Crystal	Space group	System	Method	Remark	Result
bare iridium (111) substrate	-	band of the skeletal bend at CH bonded to two C and Pt (mixed with the skeletal bend at Pt bonded to eight C; bend of CH bonded to two C and Pt; one mode per cell) at the reacting site after the step Pt(MeCp)Me3 → C9H15Pt* + H* (Pt(MeCp)Me3 dissociates at a C-H bond of the ring's methyl), 1.0 nm² cell	rev-vdW-DF2	not checked against measurements; the product may have lower forms	infrared intensity (per cell, field normal to the surface) 0.0 km/mol
wurtzite aluminum nitride	#186	Ca replacing Al complexed with Hf replacing Al, charge +1, spin 1/2, about C1 symmetry, nucleus: Al with 4 N at 1.85 to 1.90 Å, 1.9 Å from the atom with the most spin, the higher in isotropic coupling's size of 2 such	PBEsol on HSE06 geometries	-	quadrupole coupling eQVzz/h of ²⁷Al 5.13 MHz; net spin on the atom (in its Voronoi cell) -0.002 electrons
cubic molybdenum (Mo)	#229	step edge parallel to [11̄1] between (110) terraces, unreconstructed, one layer high	LDA on rescaled PBEsol geometries	not checked against measurements; not resolved from the numerical error	step-step repulsion coefficient A (in an energy per length of A/w² for terraces of width w) 64 meV Å
near-interface O vacancy in the nitrided SiO₂/4H-SiC system on the polar (0001) and (000-1) faces	-	5.6 Å into the amorphous SiO2 from interface 1, the Si face, (0001), of 4H-SiC against nitrided SiO2, total charge 0, reaction: Si-Si + HF → Si-F + H-Si	HISS	one path at one site in one model; an end point may not be fully relaxed; may include a change elsewhere in the stack; more than one step, with one saddle converged; not checked against measurements	forward barrier 1.65 eV; reverse barrier 4.44 eV
cubic BN (F-43m) with S at 3.12% of the N positions and a dopant density of 2.7 × 10²¹ /cm³	-	periodic array of neutral dopants, at the undoped r2SCAN lattice, no spin-orbit coupling	r2SCAN meta-GGA	not checked against measurements	shift of the valence band edge on doping (aligned at the host's cores) 0.014 eV; spectral weight kept by the valence band edge 98 %; share of the valence band edge on S 4.1 %; shift of the conduction band edge on doping (aligned at the host's cores) -0.244 eV; spectral weight kept by the conduction band edge 98 %; share of the conduction band edge on S 7.5 %
substitutional P on the In site near the interface of In₀.₅Ga₀.₅As grown pseudomorphically on InP(001)	-	1.0 Å into the InP from interface 1, at a site bonded to 2 As + 2 P	HISS	one site in one model; the same calculation in HSE06 missed its lab check	transition level above valence band of In0.5Ga0.5As (+2/+1) 0.57 eV; transition level above valence band of In0.5Ga0.5As (+1/0) 0.76 eV
reduced-density amorphous InGaZnO₄ (ρ = 5.53 g cm⁻³)	-	O atom (bonded to 2 In and 1 Ga; 3.94 Å from the defect) at an O vacancy (charge 0; the missing O was bonded to 2 In and 2 Ga; nearest metals Ga at 1.8 Å, In at 1.9 Å, Ga at 2.4 Å, In at 2.6 Å and Ga at 3.4 Å)	HSE06 on r²SCAN geometries	such values missed their lab check; a learned potential made the glass	quadrupole coupling C_Q of ¹⁷O 5.41 MHz
beta-silicon nitride	#176	P replacing Si complexed with O in an interstitial position, net spin 0 μB at charge +1 and 1 μB at charge 0, in a metastable form at charge 0	HISS	the pair isn't bound at some charges; this method missed its lab check	transition level above valence band (+1/0) 4.68 eV; transition level below conduction band (+1/0) 1.95 eV
SiMe4 adsorbed on GaN(0001), with OH on three in four of the top Ga atoms and H2O on the rest	-	coverage 0.95 per nm², intact	r²SCAN+rVV10	not checked against measurements; the slab has an unscreened polarization field; the surface is metastable, as it has a lower form	adsorption energy (negative if bound) -0.38 eV
Ti(CH₃)Cl₃ + SiH₂Cl₂ → Ti(SiHCl₂)(CH₃)Cl₂ + HCl (silylation, gas phase)	-	-	CCSD(T)//ωB97X-D3(BJ)	not checked against measurements	reaction enthalpy at 298 K 184.8 kJ/mol
rutile tin dioxide	-	Re replacing Sn, charge +2, spin 1/2, about D2h symmetry, nucleus: Sn with 6 O at 2.04 to 2.17 Å, 3.76 Å from the atom with the most spin, mean of 4 alike	HSE06 hybrid DFT	the isotropic part lacks core polarization	isotropic ¹¹⁹Sn hyperfine coupling a -87.5 MHz; axial ¹¹⁹Sn hyperfine coupling b (A∥ = a + 2b) -5.08 MHz
AbbA/CaB-stacked HfSSe over GaSe (S, Hf and Se planes from the bottom up)	-	sites lettered from the bottom, anions in capitals, strained to a common lattice	optB86b-vdW	not checked against measurements	valence band maximum relative to the vacuum above -5.945 eV; conduction band minimum relative to the vacuum above -5.154 eV
bare Cu(111)	-	C atom (bonded to 2 H, O and C; one of 3 alike) of intact adsorbed (3-aminopropyl)triethoxysilane, coverage 0.67 per nm²	r²SCAN ΔSCF on r²SCAN+rVV10 geometries	not checked against measurements	core-level C 1s binding-energy shift (relative to C bonded to 2 H, O and C in gaseous APTES, after adding the adsorbate-free surface's work function) -0.81 eV; initial-state part of the C 1s shift (relative to C bonded to 2 H, O and C in gaseous APTES, after adding the adsorbate-free surface's work function) 1.16 eV; final-state (screening) part of the C 1s shift (relative to C bonded to 2 H, O and C in gaseous APTES, after adding the adsorbate-free surface's work function) -1.97 eV
amorphous In-Ga oxide (In:Ga = 1:5)	-	Ga atom (with a share of the trapped electrons; neighbours O at 1.85, 1.86 and 1.92 Å; nearest metal Ga at 2.44 Å; 4.18 Å from the defect) at interstitial H (charge -1; as a hydroxyl; nearest metals Ga at 2.6 Å, Ga at 2.6 Å, Ga at 2.7 Å, Ga at 2.8 Å and Ga at 3.0 Å)	HSE06 ΔSCF on r²SCAN geometries	not checked against measurements; a learned potential made the glass; metals trap two of the electrons, and in HSE06 such forms are almost never as stable as charge +1; includes a lasting rearrangement of the glass; without the cell's charged background, about 0.2 eV higher per unit of positive charge	core-level Ga 2p binding-energy shift (relative to its element's mean in the defect-free film) -0.53 eV
AsGaIn≡As• near Al₂O₃ on As-terminated In₀.₅Ga₀.₅As(001)	-	1.4 Å into the In0.5Ga0.5As from interface 2, the lower As-terminated (001) face of In0.5Ga0.5As against Al2O3, total charge 0, reaction: As-H + HCl → As-Cl + H2	r2SCAN meta-GGA	one path at one site in one model; not checked against measurements	reaction energy from separated reactants to separated products 0.15 eV
amorphous Si₂N₂O surface with 1.7 NH₂/nm², 3.4 OH/nm² and 3.4 NH/nm²	-	etch step (*O)Si(OH)3 + H2O(g) → *OH + Si(OH)4(g) (H2O breaking the last Si-O back bond; once the site has reacted with 2 H2O), at the Si that starts bonded to O at 1.62, O at 1.62, O at 1.63 and O at 1.63 Å, whose 1.62 Å bond breaks, 1.18 nm² cell	transition-state theory on rev-vdW-DF2//r²SCAN+rVV10	r2SCAN+rVV10 missed its lab check on barriers; its edge-sharing tetrahedra may be unusually reactive; one patch of a glass that a learned potential made; one site of one small amorphous model; the surface is metastable, as it has a lower form	log10 of the rate of crossing the barrier in s⁻¹ (from the gas at 1 Torr, per free site, 25 °C) -14.5; log10 of the rate of crossing the barrier in s⁻¹ (from the gas at 1 Torr, per free site, 250 °C) -7.7; log10 of the rate of crossing the barrier in s⁻¹ (from the gas at 1 Torr, per free site, 600 °C) -4.0; log10 of the rate constant of crossing the barrier in s⁻¹ (from the adsorbed state, 25 °C) -11.8; log10 of the rate constant of crossing the barrier in s⁻¹ (from the adsorbed state, 250 °C) -1.7; log10 of the rate constant of crossing the barrier in s⁻¹ (from the adsorbed state, 600 °C) 3.7
non-crystalline In-Zn oxide of metal composition In:Zn = 1:3	-	O atom (bonded to 1 In and 3 Zn; 3.23 Å from the defect) at an O vacancy (charge 0; the missing O was bonded to 2 In and 1 Zn; nearest metals In at 2.0 Å, In at 2.1 Å, Zn at 2.6 Å, Zn at 2.8 Å and Zn at 3.4 Å)	r2SCAN meta-GGA	not checked against measurements; a learned potential made the glass; it may ionize in a larger cell; with the core hole its sign may differ	initial-state O 1s binding-energy shift (relative to its element's mean in the defect-free film) 0.12 eV; initial-state O 1s binding-energy shift (relative to the same atom without the defect) -0.08 eV
Si3N4 on Si(111)	-	Si atom (bonded to 3 N at 1.66 to 1.72 Å; 3.4 Å from the defect's centre; 4.1 Å into the amorphous Si3N4 from the other interface) at an N vacancy (charge +1; 4.2 Å into the amorphous Si3N4 from the interface) in a stack	HSE06 hybrid DFT	one small model of the interface; atoms move off their sites	intrinsic-atomic-orbital (IAO) charge of Si (ground state) 1.55 e
aqueous [WO(C₂HO₄)(C₂O₄)₂(H₂O)]⁻ ion	-	pentagonal bipyramidal, singlet, ligand bound by 5 carboxyl O, protonated at carboxyl O; ligand, in any protonation state: oxalate	ωB97M-V/SMD//B3LYP-D4 with no outer waters	-	intrinsic atomic orbital charge on W 2.14 e; mean intrinsic atomic orbital charge per C2O4 ligand -1.11 e; intrinsic atomic orbital charge on the C2HO4 ligand -0.69 e; intrinsic atomic orbital charge on the oxo ligand -0.49 e; intrinsic atomic orbital charge on the water ligand 0.27 e; intrinsic atomic orbital charge on the most positive H 0.457 e
acid hydrolysis of the Ge-Ge bond of Ge(GeH₃)₂(OH)-GeH₃ with H₃O⁺ in aqueous solution (germanium cluster model)	-	3 further explicit waters, etchant at 1 mol/L, direct path with no adduct	r²SCAN-D4/SMD//B3LYP-D4	this method missed its lab check; the change with temperature is unreliable; probably too high, as the hydronium must stay beside the bond; ωB97M-V's barriers for Ge and SiGe are far above those from measured etch rates	log10 of the Eyring rate per bond in s⁻¹ (80 °C, 1 mol/L of etchant) -12.8; log10 of the Eyring rate per bond in s⁻¹ (160 °C, 1 mol/L of etchant) -9.9
cubic RuTi	#221	N diffusing interstitially, at the highest saddle for diffusion in three dimensions, N next to 2 Ti and 4 Ru	r2SCAN meta-GGA	-	shortest N-Ti distance 1.86 Å; shortest N-Ru distance 2.05 Å; distance of N from the nearest ideal Ti site 1.56 Å; length of N's hop 1.53 Å
Si₃H₈ on the CO-modified Mo₃Si(110) slab (silicon termination, initial CO surface density 3.0 per nm²)	-	1.35 nm² cell	optB88-vdW//rev-vdW-DF2	the same calculation in rev-vdW-DF2 missed its lab check on clean surfaces; it may split as it lands	adsorption energy (negative if bound) -1.99 eV; change in adsorption energy from the clean surface (positive if weaker) -0.03 eV
hydroxylated α-Al₂O₃(0001), with 15.3 bridging OH per nm²	-	reaction O-ZnEt* + H2O → O-Zn(OH)* + C2H6 (co-reactant's ligand exchange; following O-H* + ZnEt2 → O-ZnEt* + C2H6; the grafted Zn is bonded to one O and two OH of the surface), 1.37 nm² cell	r²SCAN+rVV10	the reference surface relaxed to a lower form; charges from the smooth valence density	Bader charge of the reacting Zn atom at the transition state 1.26 e; Bader charge of the reacting C atom at the transition state -0.34 e; Bader charge of the reacting O atom at the transition state -1.26 e; Bader charge of the reacting H atom at the transition state 0.41 e
reaction NiCp(NO)* → Ni(cyclo[CCHCHCHCH])(NO)* + H* on Ni-terminated δ-Ni2Si(100) (axes b < a < c)	-	-	harmonic transition-state theory on r²SCAN+rVV10//rev-vdW-DF2	the same calculation in rev-vdW-DF2 missed its lab check on barriers; an adsorbate's ring lies on the surface, and has nearly left its metal	log10 of the forward rate constant in s⁻¹ (200 °C) 4.2; log10 of the forward rate constant in s⁻¹ (300 °C) 5.9; log10 of the forward rate constant in s⁻¹ (400 °C) 7.1; log10 of the backward rate constant in s⁻¹ (300 °C, per site at unit coverages) 11.6